First-principles data

orthorhombic NbTaK2O6 (#44), (010) biaxial strain, ε = -1% | DD-r²SCANH+SOC (remark: doubtful: the cell's symmetry or starting geometry may have kept it from a lower structure) | computed band gap: 3.65 eV [experiment: unstrained KTa0.5Nb0.5O3 (alloy): band gap 3.6 eV]
yavapaiite-type SrGeP2O8 (#12), [010] axis strained by +1%, remaining dimensions unchanged | r²SCAN+D3(BJ)-ATM | computed band gap: 5.14 eV
TaSe2 (R-3m), -0.75% uniaxial strain along [11-20] | N12 | computed band gap: 0.00 eV [experiment: unstrained TaSe2 (phase not stated): band gap 0 eV (a metal, no gap)]
orthorhombic VCsSe3 (#20) | DFT-HSE06 | computed band gap: 0.00 eV
tetragonal ordered HgS0.6Te0.4 (#119), using the Cd5S3Te2 cell parameters | r²SCANh | computed band gap: 0.00 eV
Si5CGe4 (R3m), -3% uniaxial strain along [0001], other dimensions held | WC | computed band gap: 0.00 eV
rhombohedral In5N2As2Sb (#160) | HISS+SOC | computed band gap: 0.00 eV
TiSnPtSe6 (P312), at 3 GPa | r²SCAN0 | computed band gap: 1.27 eV
rhombohedral Zn4BeSSe4 (#160) | DD-r²SCANH | computed band gap: 3.25 eV
monoclinic AgTe2S (#8) | HISS | computed band gap: 0.00 eV
trigonal ZnSr2BaSi2O8 (#164) | CAM-B3LYP | computed band gap: 9.53 eV
W2TaMo3 (P2/m), on the lattice of Ti2TaMo3 | DFT (LDA) | computed band gap: 0.00 eV